First-principles data

Q: What does DFT (PBEsol) give for hexagonal AuLaSi (No. 186)?
A: The density of states within about 0.4 eV of the Fermi level is 0.565 states/eV per atom.

Task: estimate the DFT (PBEsol) result for monoclinic LaCa5N4 (No. 12).
Answer: density of states within about 0.2 eV of the Fermi level 0.238 states/eV per atom

Q: What does rVV10 give for YInI6 (C2)?
A: The formation energy is -1.31 eV per atom.

Q: What does DFT (PBEsol) give for a (100) surface slab of MoCs2OF5 (about 10 Å thick ({110} on the underlying cubic axes), with Cl for the outermost F)?
A: The ionization energy is 5.03 eV.

Q: What does DFT (r2SCAN) give for the (110) surface of Ti2CoPd (P4/mmm) (9.9 Å film) (remark: doubtful)?
A: The surface energy is 1.93 J/m².

Task: estimate the DFT (r2SCAN) result for a neutral La-on-Ca antisite in tetragonal La4Ca2As3N2 (No. 139) (33-atom cell).
Answer: largest shift of a host atom 0.261 Å

Q: What does hybrid DFT (HSE06) give for hexagonal Bi3Au3Ba (0001) (No. 176) (12.0 Å film)?
A: The work function is 3.69 eV.

Task: estimate the mBEEF result for cubic ordered SnTe0.75Se0.25 (No. 221).
Answer: computed band gap 0.00 eV